Within hybrid DFT (HSE06), Cd₃Mg₃S₂Se₄ (space group P3m1, No. 156) (uniaxially strained by -2% along [112̄0]) is found to have a ⟨ε⊥⟩ of 0.678 %.
Within DFT (r2SCAN), Ta₂Co (space group I4/mcm, No. 140) (uniaxially strained by +3% along [110]) is found to have a ⟨ε⊥⟩ of -1.075 %.
NbAg₃ (space group P4/nmm, No. 129) (uniaxially strained by -0.5% along [001]) was studied in DFT (r2SCAN), where its ⟨ε⊥⟩ equals 0.155 %.
MgCdZn₂O₄ (space group R3m, No. 160) (uniaxially strained by -2% along [0001]) was studied in DFT (r2SCAN), where its ⟨ε⊥⟩ equals 0.649 %.
Within DFT (r2SCAN), Ti₂Rh (space group I4/mmm, No. 139) (uniaxially strained by -1.5% along [001]) is found to have a ⟨ε⊥⟩ of 0.445 %.
SrAg₂AuGa₄ (space group I4/mmm, No. 139) (uniaxially strained by +1.2% along [001]) was studied in DFT (r2SCAN), where its ⟨ε⊥⟩ equals -0.549 %.
Cu₂ZnGeTe₄ (space group I4̄, No. 82) (uniaxially strained by +0.5% along [001]) was studied in DFT (r2SCAN), where its ⟨ε⊥⟩ equals -0.179 %.
Within DFT (r2SCAN), PbSnO₃ (space group R3̄, No. 148) (uniaxially strained by +1.5% along [11̄00]) is found to have a ⟨ε⊥⟩ of -0.875 %.
hexagonal Ni₃N (uniaxially strained by +0.5% along [11̄00]) was studied in DFT (r2SCAN), where its ⟨ε⊥⟩ equals -0.173 %.
Within hybrid DFT (HSE06), Mg₂Zn₃S₂Te₃ (space group R3m, No. 160) (uniaxially strained by -3% along [11̄00]) is found to have a ⟨ε⊥⟩ of 0.913 %.
Within r2SCAN+rVV10, tetragonal BiFeO₃ (uniaxially strained by +2.4% along [110]) is found to have a ⟨ε⊥⟩ of -0.880 %.
Within DFT (r2SCAN), Fe4Ni3 (space group I4/mmm) (-1.2% uniaxial strain along [001]) is found to have a ⟨ε⊥⟩ of 0.439 %.